Calculated properties

O vacancy with 2 H atoms added near the interface between amorphous Al2O3 and β-Ga2O3(-201), 3.3 Å into the β-Ga2O3 from interface 1
functional: HSE06
remark: one site in one model; this method missed its lab check
69Ga isotropic hyperfine interaction at the main spin-bearing atom, charge state +1: 1219.0 MHz